First-principles data

According to r2SCAN, AcZn2 in P63/mmc, No. 194 has a bulk modulus of 52 GPa.

At the r2SCAN+U level, h-MnScO3 shows a bulk modulus of 188 GPa.

According to r2SCAN, Si13C14P in R3 has a bulk modulus of 230 GPa.

According to r2SCAN, AgPdAuO4 in Pmc21 has a bulk modulus of 45 GPa.

At the r2SCAN level, In3O3N in R3m, No. 160 shows a bulk modulus of 154 GPa.

At the r2SCAN+rVV10 level, In2BiTe in P4/mmm, No. 123 shows a bulk modulus of 51 GPa.

According to r2SCAN, Au2InGaTe4 in I-4, No. 82 has a bulk modulus of 22 GPa.

At the r2SCAN level, Ti5O in Immm, No. 71 shows a bulk modulus of 145 GPa.

According to PBEsol, Mg4In3H2 in I4/mmm has a bulk modulus of 48 GPa.

According to r2SCAN, NbAs2 in C2/m, No. 12 has a bulk modulus of 135 GPa.

At the r2SCAN level, Ti4Os3 in I4/mmm, No. 139 shows a bulk modulus of 228 GPa.

At the r2SCAN level, Sn4SbPTe4 in C2/m, No. 12 shows a bulk modulus of 45 GPa.